According to ωB97M-V/SMD//B3LYP-D4, the second transition state in the aqueous cleavage of the Ga-As bond of Ga(OH)2(H2O)-AsH2 (a cluster model of GaAs) by water (3 further explicit waters, in pure water, hydrolysis; at this point: Ga-As breaks) has a bond order (Wiberg) of the Ga–As linkage to the departing fragment of 0.32, an IAO partial charge of the central Ga of 1.25 e and a leaving-arsenic IAO charge of 0.25 e.